Calculated properties

Within r²SCAN+rVV10, VC(110) with a Sn(100) overlayer is found to have a work of separation of 2.09 J/m², a work of adhesion (at most twice the metal's surface energy) of 1.19 J/m² and a contact angle of 0 degrees.

cesium thallium manganese chloride (Cs2TlMnCl6) (space group Fm-3m, No. 225) was studied in r2SCAN, where its Curie Weiss temperature equals 146 K.

ordered GeTe0.8Se0.2 (space group I4/mmm, No. 139) was studied in r²SCAN + spin-orbit coupling (remark: The undoped crystal's own electrons and holes change the coefficient by 10 μV/K or more up to 10¹⁸ per cm³ at 300 K, up to 10¹⁹ at 600 K and up to 10²⁰ at 900 K, and the second set's often at heavier doping and lower temperature too. Those values hang on the gap, and on giving electrons and holes the same relaxation time. r2SCAN usually makes a gap too narrow. HSE06 gives these bands a gap of 0.25 eV), where its undoped Seebeck coefficient (c, 600 K) equals 26 μV/K and its undoped Seebeck coefficient (c, 900 K) equals 19 μV/K.

strontium rhodium oxide (SrRh2O4) (space group I4_1, No. 80) was studied in r2SCAN, where its plasma frequency equals 0.63 eV, its rms Fermi velocity equals 0.90 ×10⁵ m/s, its resistivity times mean free path equals 123 ×10⁻¹⁶ Ω m², its lowest plasma frequency equals 0.54 eV, its highest plasma frequency equals 0.78 eV and its resistivity times mean free path along best axis equals 85.1 ×10⁻¹⁶ Ω m².